- PuRh3 [Pm-3m, No. 221], (111) slab, film thickness 9.1 Å: DFT (r2SCAN) E_surf 1.87 J/m2
- HfNb2IrO8 [Cmmm, No. 65]: vdW-DF2 (remark: doubtful: it includes the strain energy of another functional's geometry) E_f -2.68 eV atom⁻¹
- MnCr2TaO8 [Cmmm, No. 65], (010) slab, film thickness 9.6 Å: DFT (r2SCAN) (remark: not the ground state) avg. NN distance r_NN 1.889 angstrom, geometric slab thickness excluding atomic radii 8.844 angstrom, shortest interatomic contact 1.844 angstrom
- PtIn5 [I4/mcm, No. 140], neutral Pt vacancy defect, 24-atom simulation cell: DFT (r2SCAN) average displacement of first-nearest-neighbor atoms away from the defect site -0.050 angstrom, maximum displacement of a host atom from its unrelaxed position 0.102 angstrom
- W7Mo5 [Cmmm, No. 65], neutral Mo-on-W antisite (site 2 of 3), 24-atom simulation cell: v2-sregTM DOS within ~0.4 eV of E_F 0.554 states/eV per atom
- HfTiS2Se2 [P2/m, No. 10], two-dimensional (2D) nanosheet, 2L: DFT (r2SCAN) (remark: doubtful: the gap is so narrow that the bands may be crossed or inverted) theoretical bandgap energy 0.14 eV
- Pd7SnP2Te2 [I4/mmm, No. 139], Cl substitutional on Te, on 1 of 4 sublattice sites: hybrid DFT (HSE06) substitution energy 0.35 eV
- In2AlAs3 [C2221, No. 20], (110) slab, film thickness 16.9 Å: HISS VBM depth below vacuum 5.19 eV
- β-WB [Cmcm], (100) surface, 6.3 Å film: DFT (r2SCAN) avg. NN distance r_NN 2.054 angstrom, geometric slab thickness excluding atomic radii 4.773 angstrom, shortest interatomic contact 1.813 angstrom
- RuTlF6 [R-3m], (11-20) surface, 7.7 Å film: hybrid DFT (HSE06) electron affinity χ 6.18 eV
- Cd4Zn3S6Se [R3m, No. 160], neutral S vacancy defect (site 5 of 6), 42-atom simulation cell: hybrid DFT (HSE06) average displacement of first-nearest-neighbor atoms away from the defect site -0.123 angstrom, maximum displacement of a host atom from its unrelaxed position 0.662 angstrom
- Al5PNAsSb2 [Cm]: DFT (r2SCAN) volume 21.4 Å^3/atom
- Ba3ScNb2O9 [P-3m1, No. 164], neutral Nb vacancy defect, 30-atom cell, μ_i = μ_i(pure element): optPBE-vdW (remark: doubtful: it includes the strain energy of another functional's geometry) defect formation energy 11.71 eV
- ZnAl2O4 spinel [Fd-3m, No. 227], Co substitutional on Zn, on 1 of 4 sublattice sites: DFT (r2SCAN) net μ_spin per cell 3 Bohr magnetons, largest atomic spin magnetic moment 2.528 Bohr magnetons
- Ga5AlAs5Sb [Pm, No. 6]: DFT (r2SCAN) lattice parameter a 7.038 angstrom, cell length b 4.066 angstrom, c-axis length 9.953 angstrom
- Zr3PAs [Cmcm, No. 63]: PET-OMat-S (machine-learned potential) E_f -0.99 eV atom⁻¹
- Mg2RuFeO6 [R3, No. 146]: DFT (r2SCAN) lattice parameter a 5.081 angstrom, c-axis length 13.67 angstrom
- CuAl2O4 [Fd-3m, No. 227]: AM05 DOS within ~0.4 eV of E_F 0.497 states/eV per atom, spin polarization near the Fermi level -65.41 %, largest atomic spin magnetic moment 0.630 Bohr magnetons
- CaHfO3 [R-3, No. 148]: SevenNet-0 (machine-learned potential) volume 13.8 Å^3/atom
- Ti3ZnO [Cmcm], neutral Ti vacancy (site 2 of 2), 30-atom cell: DFT (r2SCAN) maximum displacement of a host atom from its unrelaxed position 0.147 angstrom
- Sr5N2SeS [Cm, No. 8]: PET-MAD-S 1.6 (machine-learned potential) compression modulus 49 GPa
- Cu2ZnSiSe4 [Pmn21, No. 31]: GW (G₀W₀@HSE06) theoretical widest gap in the density of states around E_F 1.651 eV, theoretical energy gap between occupied and unoccupied states 1.651 eV; vs measured: band gap 2.2 eV (wurtz-stannite, 300 K, indirect)
- TaNbW4Mo10 [P4/mmm]: PET-OMAD-S (machine-learned potential) compression modulus 258 GPa
- HfTi2SnS8 [P3m1, No. 156], As substitutional on S (site 6 of 8), on 1 of 24 sublattice sites: SCAN+rVV10 (remark: doubtful: it includes the strain energy of another functional's geometry) substitution energy 2.42 eV
- Ca2Pd6Ge3 [P-62m], (10-10) surface, 6.3 Å film: WC DOS within ~0.2 eV of E_F 0.465 states/eV per atom
- TaNb14Mo [P4/mmm], neutral N interstitial, 32-atom cell: hybrid DFT (HSE06) DOS within ~0.4 eV of E_F 0.932 states/eV per atom
- Y2Sb [I4/mmm, No. 139]: DFT-LDA DOS within ~0.4 eV of E_F 1.095 states/eV per atom
- CoNi4Si10 [I4/m, No. 87]: SevenNet-l3i5 (machine-learned potential) compression modulus 165 GPa
- CaAu4Cd2 [I4/mmm], (100) surface, 3.5 Å film: hybrid DFT (HSE06) theoretical bandgap energy 0.00 eV
- TaNb2Mo3 [Cmmm, No. 65], (010) slab, film thickness 6.9 Å: hybrid DFT (HSE06) (remark: doubtful: it includes the strain energy of another functional's geometry) E_surf 2.87 J/m2
- Ta2Se8ICl [P1]: r2SCAN+D3(BJ) DOS within ~0.4 eV of E_F 0.379 states/eV per atom
- Fe4Pd4Ni [I4/mmm]: PET-OMat-S (machine-learned potential) minimum optical phonon frequency ω_min at the Γ point (imaginary modes negative) 101.0 cm⁻¹